{"formula": "Au2ZnAt4", "sg": "I-42m", "case": "(101) surface, 17.1 Å film", "xc": "GGA-PBEsol", "surface energy σ [J m⁻²]": 0.09}
{"formula": "monoclinic MgPb3SnS5", "sg": "Cm, monoclinic", "case": "neutral Mg interstitial, 30-atom cell", "xc": "GW (G0W0 from r²SCAN)", "theoretical max. energy gap near EF [eV]": 0.901, "theoretical ε(lowest unoccupied) − ε(highest occupied) [eV]": 0.901}
{"formula": "TaNi3", "case": "thin (0001)-oriented layer, about 13 Å thick, with Cu for the outermost Ni", "xc": "r²SCAN", "density of states within about 0.2 eV of the Fermi energy [states/eV per atom]": 0.944}
{"formula": "Cd3HgSe4", "sg": "Pmn21", "case": "(010) surface, 14.9 Å film", "xc": "r²SCAN+SOC", "remark": "doubtful: it includes the strain energy of another functional's geometry", "surface energy σ [J m⁻²]": 0.25}
{"formula": "trigonal Mg3Cu2Zn2P4", "sg": "P-3m1, trigonal", "case": "substitutional Au impurity at the Zn site, 1 in 8", "xc": "GGA-PBEsol", "density of states within about 0.4 eV of the Fermi energy [states/eV per atom]": 0.099}
{"formula": "rhombohedral LuTlPo2", "sg": "R-3m, rhombohedral", "xc": "PET-MAD-S 1.6 (machine-learned potential)", "B0 [GPa]": 28}
{"formula": "Mg4La2NiAu", "sg": "Amm2", "case": "neutral Mg vacancy (next to 1 Au, 5 La, 4 Mg and 2 Ni), 32-atom cell", "xc": "r²SCAN", "average outward relaxation of the first-neighbor shell around the defect [Å]": -0.009, "maximum displacement of a host atom from its unrelaxed position [Å]": 0.171}
{"formula": "tetragonal SrInAlTe4", "sg": "P4/nbm, tetragonal", "xc": "r²SCAN", "ΔHf [eV per atom]": -0.97}
{"formula": "trigonal Sr2Ni3", "sg": "P-3m1, trigonal", "case": "(10-10) slab, 14.0 Å film", "xc": "r²SCAN+rVV10", "density of states within about 0.2 eV of the Fermi energy [states/eV per atom]": 1.021}
{"formula": "IrRh4", "case": "thin (110)-oriented layer, about 8 Å thick ({210} on the underlying cubic axes)", "xc": "GGA-PBEsol", "workfunction [eV]": 4.74}
{"formula": "alpha-MoB2", "sg": "P6/mmm, hexagonal", "xc": "rSCAN", "density of states within about 0.4 eV of the Fermi energy [states/eV per atom]": 0.474}
{"formula": "tetragonal Sr2Ca2SbBiO", "sg": "I4mm, tetragonal", "case": "(100) slab, 9.5 Å film", "xc": "HSE", "theoretical bandgap [eV]": 0.43}